First-principles data

formula & space group & case & method & remark & result \\
\hline
one strontium atom on an unsupported, defect-free monolayer of 1T-ZrS2 & - & - & r2SCAN+rVV10 & not checked against measurements; may not be converged; assumes that the spin changes freely & barrier to pass through the sheet from where it lands 5.57 eV \\
benzotriazole adsorbed on hydroxylated monoclinic ZrO2(-111), with 4.5 bridging OH per nm² & - & coverage 0.75 per nm², reacted: split into C6H4N3 (on Zr) and H (on O), 1 N-H bond opened & HSE06-D3//r2SCAN+rVV10 & not checked against measurements; other products may be lower & reactive adsorption energy from the gas (negative if exothermic) -2.25 eV \\
an O vacancy holding two H in amorphous In-Ga oxide (In:Ga = 3:1) & - & 8 sampled sites that can trap electrons, Fermi level at the conduction band minimum & hybrid DFT (HSE06) & a learned potential made the glass; not checked against measurements & share of sites whose stable charge is +2 100 % \\
wurtzite-type AlN with scandium substituted on 8.33% of the cation sites & - & (0001) film at 0% biaxial strain, one quasi-random Al44Sc4N48 cell, uniform polarization reversal through the layered hexagonal structure & HSE06 on r2SCAN+rVV10 geometries & - & theoretical band gap (at the transition state) 3.85 eV \\
nickel monosilicide (NiSi) & Pnma & Rh dopant on a Si site (Rh_Si) & DFT (r2SCAN) & - & relaxation volume (192-site supercell) 1.9 Å³; distance from the defect atom to the nearest Ni atom 2.45 Å; displacement of the Rh defect atom from the center of its site 0.36 Å; Bader charge of the Rh defect atom -0.47 e \\
adsorbed Si atom on the Ir(111) surface & - & 1.7 Si atoms/nm², most stable site & rev-vdW-DF2 & - & vibrational frequency of Si in the fixed host (lowest of three modes) 210 cm⁻¹; vibrational frequency of Si in the fixed host (middle of three modes) 210 cm⁻¹; vibrational frequency of Si in the fixed host (highest of three modes) 337 cm⁻¹ \\
Si(100) (2×1) reconstructed surface with every dimer atom capped by one H & - & reaction Si-H* + TiI4 → Si-I* + TiHI3, 1.18 nm² cell & optB88-vdW//r2SCAN+rVV10 & not checked against measurements & reaction energy (from the separated reactants to the adsorbed products) 0.12 eV; reaction energy (from the separated reactants to the separated products) 0.87 eV; desorption energy of the gaseous product 0.75 eV \\
amorphous In-Ga-Zn-O (In:Ga:Zn = 2:1:1) & - & O atom (bonded to 2 Ga and 1 Zn; 2.72 Å from the defect) at an O vacancy holding one H (charge +1; as H on metal; the missing O was bonded to 2 In and 2 Zn; nearest metals Zn at 1.8 Å, Zn at 2.0 Å, In at 2.3 Å, In at 2.6 Å and Ga at 3.4 Å) & DFT (r2SCAN) & such values missed their lab check; a learned potential made the glass & quadrupole coupling C_Q of ¹⁷O 4.28 MHz; field-gradient asymmetry η 0.76 \\
BMe3 adsorbed on bare TiN(100) & - & coverage 0.86 per nm², intact & r2SCAN+rVV10 & - & shortest bond from adsorbate C to surface Ti 2.46 Å; shortest bond from adsorbate B to surface N 1.69 Å; largest change in B-C bond length on adsorption 0.106 Å; largest change in C-H bond length on adsorption 0.018 Å \\
aqueous oxidation of the Si-Si bond of SiH2-SiH2 in the ring SiH2(SiH2)4 (a cluster model of amorphous silicon) by HO2⁻ & - & 3 further explicit waters, etchant at 1 mol/L, multistep oxidation & r2SCAN-D4/SMD//B3LYP-D4 & this method missed its lab check; the change with temperature is unreliable & log10 of the Eyring rate per bond in s⁻¹ (80 °C, 1 mol/L of etchant) 7.5 \\
clean (111) surface of copper & - & reaction MoO2Cl2 → MoO2Cl* + Cl* at a full inhibitor layer of pyridine (bound by pyridine → C5H4N* + ½ H2; 4.7 per nm²), less one molecule per cell,, 1.48 nm² cell, gas at 10 Pa & transition-state theory on r2SCAN+rVV10 & not checked against measurements; the inhibitors move aside, over an unknown barrier; the product can fall back, so it assumes a further step that takes 1 s; with estimated vibrations & log10 of the net rate per site in s⁻¹, ignoring competing reactions (250 °C) 3.5; log10 of the net rate per site in s⁻¹, ignoring competing reactions (400 °C) 1.5; log10 of the net rate per site in s⁻¹, ignoring competing reactions (550 °C) -1.1 \\
the gas-phase dissociation InCl(NMe2)⁻ → In(NMe2) + Cl⁻ & - & - & ωB97M-V//ωB97X-D3(BJ) & not checked against measurements & dissociation energy at 0 K 1.41 eV \\
InGaZnO4 (amorphous, low density, 5.24 g/cm³) & - & O atom (bonded to 1 Ga and 3 Zn; to 1 Ga and 2 Zn without the defect; 3.77 Å from the defect) at interstitial H (charge +1; as a hydroxyl; nearest metals Ga at 2.4 Å, Zn at 2.5 Å, In at 2.9 Å, Zn at 2.9 Å and Zn at 3.0 Å) & DFT (r2SCAN) & not checked against measurements; a learned potential made the glass; includes a lasting rearrangement of the glass; without the cell's charged background, about 0.2 eV higher per unit of positive charge; with the core hole its sign may differ & initial-state O 1s binding-energy shift (relative to its element's mean in the defect-free film) 0.07 eV; initial-state O 1s binding-energy shift (relative to the same atom without the defect) 0.20 eV \\
niobium (Nb) & Im-3m & unsupported (110) film with a thickness of 0.23 nm, made, 1 atomic layer, 300 K, current along [001] & PBEsol + non-self-consistent spin-orbit coupling on rescaled r2SCAN geometries & not checked against measurements & ballistic conductance per width (Fermi level shifted by -0.2 eV) 6.32 G₀/nm; ballistic conductance per width (Fermi level shifted by -0.1 eV) 7.36 G₀/nm; ballistic conductance per width (Fermi level shifted by +0.1 eV) 8.64 G₀/nm; ballistic conductance per width (Fermi level shifted by +0.2 eV) 8.56 G₀/nm \\
c-boron nitride & - & P at an interstitial site (P_i) & DD-RSH-CAM & a lower state may be missing; a further charge may be stable; the guest may have taken a host atom's site; this method missed its lab check & highest stable charge 3 e \\
the gas-phase reaction CH3CH2SH + Si(CH3)(OSiH3)3 → CH4 + Si(OSiH3)3(SCH2CH3) & - & second reactant: a molecular model of a methyl; surface modeled: a low-k organosilicate & ωB97X-D3(BJ) & - & activation entropy at 298 K and 1 bar (from separated reactants, singlet path) -207.8 J/(mol K); zero-point contribution to the activation enthalpy (from separated reactants, singlet path) 0.7 kJ/mol \\
amorphous In-Ga-Zn-O (In:Ga:Zn = 1:3:2) & - & Zn atom (neighbours O at 2.01, 2.01, 2.09, 2.10 and 2.21 Å; nearest metal Ga at 2.88 Å; 2.74 Å from the defect) at an O vacancy (charge +2; the missing O was bonded to 2 In and 1 Zn; nearest metals In at 2.2 Å, In at 2.5 Å, Zn at 2.7 Å, Ga at 3.4 Å and Ga at 3.5 Å) & LAK ΔSCF on r2SCAN geometries & not checked against measurements; a learned potential made the glass; includes a lasting rearrangement of the glass; without the cell's charged background, about 0.2 eV higher per unit of positive charge & core-level Zn 2p binding-energy shift (relative to its element's mean in the defect-free film) 0.37 eV \\
the reaction BC* → B* + C* on Si-terminated TaSi2(10-12) & - & - & harmonic transition-state theory on rev-vdW-DF2 & this method missed its lab check on barriers; the surface itself rearranges & log10 of the backward rate constant in s⁻¹ (300 °C, per site at unit coverages) 4.2 \\
pristine rhodium (111) substrate & - & S atom (bonded to 2 H, and to 2 Rh of the surface) of intact adsorbed H2S, coverage 1.01 per nm² & r2SCAN+rVV10 & at best metastable, as a reacted form is lower & bond length S-H 1.36 Å; bond length S-Rh (to the surface) 2.25 Å; height above the adsorbate-free surface's top heavy atom 1.9 Å \\
Hf-site Al in O-enriched W(110)/m-HfO2(010)/W(110) (+5.6 O/nm²) & - & 10.6 Å from the electrode's outer plane at interface 2, in the monoclinic HfO2, at a site bonded to 7 O, 9.4×10¹³ per cm² & LAK & one site in one model; includes a wider rearrangement of the stack; not checked against measurements & formation energy at the electrode's Fermi level (against fcc Al and hcp Hf) 2.34 eV \\
dissociation of adsorbed CCO into adsorbed C2 and O on Mo(321) & - & - & harmonic transition-state theory on RPBE//rev-vdW-DF2 & - & log10 of the forward rate constant in s⁻¹ (200 °C) 10.0; log10 of the forward rate constant in s⁻¹ (300 °C) 10.5; log10 of the forward rate constant in s⁻¹ (400 °C) 10.9; log10 of the backward rate constant in s⁻¹ (300 °C, per site at unit coverages) -3.4 \\
Y- and F-doped o-HfO2 (Pca2₁), Y on 12.5% of cation sites and F on 6.25% of anion sites & - & stress-free, one quasi-random Hf28Y4O60F4 cell, uniform polarization reversal with oxygen crossing the cation planes, through Pbcm & DFT (LDA) & the same calculation in r2SCAN+rVV10 missed its lab check; real films switch at far lower fields & intrinsic coercive field from the path's steepest slope (forward) 20.4 MV/cm; intrinsic coercive field from the path's steepest slope (backward) 19.4 MV/cm \\
amorphous In-Ga-Zn-O (In:Ga:Zn = 1:1:4) & - & O atom (bonded to 1 Ga and 3 Zn; 3.05 Å from the defect) at an O vacancy holding one H (charge +1; as H on metal; the missing O was bonded to 4 Zn; nearest metals Zn at 1.9 Å, Zn at 2.1 Å, Zn at 2.4 Å, Zn at 2.8 Å and Zn at 2.9 Å) & LAK on r2SCAN geometries & such values missed their lab check; a learned potential made the glass & quadrupole coupling C_Q of ¹⁷O 2.82 MHz \\
polar o-ZrO2 with 6.25% of the cations replaced by Al and 1.56% of the O sites left vacant as compensation & - & (001) film at +1% biaxial strain, one quasi-random Zr30Al2O63 cell, uniform polarization reversal with oxygen crossing the cation planes, through Pbcm & DFT (LDA) & the same calculation in r2SCAN+rVV10 missed its lab check; real films switch at far lower fields & intrinsic coercive field from the path's steepest slope (forward) 17.1 MV/cm; intrinsic coercive field from the path's steepest slope (backward) 13.6 MV/cm \\